Calculated properties

Pb4Ge7C5 in Pm, with the lattice vectors of Sn4Ge7C5 by HSE => calculated band gap 0.00 eV
BiCuBaS3 in P2_1/m by r²SCAN => calculated smallest direct gap 1.171 eV
FePt2Mn6 in C2/m by MACE-MPA-0 (machine-learned potential) (remark: not the ground state) => bulk modulus 114 GPa
Au4HfScSi2 in Amm2, -0.8% (001) biaxial strain by HSE12s+SOC => calculated band gap 0.00 eV
Ni9Pt2Co in P-3m1, +1% (0001) biaxial strain by GGA-PBEsol => lattice constant a 5.088 Å, lattice constant c 6.118 Å, density 11.83 g/cm³, mean distance to the nearest neighbour 2.478 Å, shortest distance from Co to its first shell of neighbours 2.462 Å, longest distance from Co to its first shell of neighbours 2.544 Å
α2-AlTi3, under +3.6% shear between [1-100] and [0001] by HSE (remark: doubtful: the k-mesh, or the interpolation on it, may be too coarse) => shear stress 2.417 GPa
Pt6CoCr in P4mm, -2% (001) biaxial strain by HSE => calculated band gap 0.00 eV
CdZnCu4Si2S4Se4 in P1, under uniaxial strain of -1% in the [010] direction by MACE-MPA-0 (machine-learned potential) => volume 20.7 Å³/atom
V4W in I4/m, +2% (001) biaxial strain by GGA-PBEsol => density of states within about 0.2 eV of the Fermi level 1.435 states/eV per atom, energy relative to the unstrained cell 11.27 meV/atom, mean in-plane stress, positive in tension 6.269 GPa
InPd6Gd2 in P-3m1, under uniaxial strain of +1.5% in the [0001] direction by EV93 => magnetic moment 1.59 μB/atom
LaB4C4 in P-6m2 by HSE (remark: doubtful: it includes the strain energy of another functional's geometry) => formation energy -0.12 eV/atom
BiSnCsBr6 in P312 by r²SCANh => calculated band gap 3.38 eV
SnAlNb6C2 in Fm-3m by GGA-PBEsol => density of states within about 0.2 eV of the Fermi level 1.459 states/eV per atom
Pd3Si4 in R-3m by GGA-PBEsol => volume 15.5 Å³/atom
Ga2InN2Sb in P3m1 by r²SCAN+rVV10 => volume 18.3 Å³/atom
Zn7Sc6 in R-3m by GGA-PBEsol => bulk modulus 80 GPa
Hg5Cu4Mn in P4/mmm by OFR2 => density of states within about 0.2 eV of the Fermi level 0.324 states/eV per atom, spin polarisation near the Fermi level -14.59 %, largest spin moment on one atom 3.999 μB
Ga2In4Te3Se3 in P3m1 by rev-vdW-DF2 (remark: doubtful: the gap is so narrow that the bands may be crossed or inverted) => calculated band gap 0.04 eV
In2Ir in Fm-3m, with the lattice vectors of IrPb2 by MACE-MPA-0 (machine-learned potential) => bulk modulus 38 GPa
C2N2 in Pbca, -2% (001) biaxial strain by r²SCAN+D4 => calculated band gap 5.21 eV
CO2 in Pa-3, under uniaxial strain of -1.5% in the [110] direction by r²SCAN+rVV10 => hole mass (harmonic mean over directions) 5.122 m_e
U3O8 in P-31m by MACE-MPA-0 (machine-learned potential) => energy relative to the Cmmm structure 279.3 meV/atom
In5RuU in P4/mmm by PBEsol+SOC (remark: not the ground state) => magnetic moment 0.27 μB/atom
AgRuF6 in R-3, under uniaxial strain of -2.4% in the [0001] direction by HSE => magnetic moment 0.38 μB/atom